First-principles data

- LaCuOS (No. 129): HSE06 energy of formation -2.22 eV/atom
- GaAlS3 (Cc): HSE06 energy of formation -0.99 eV/atom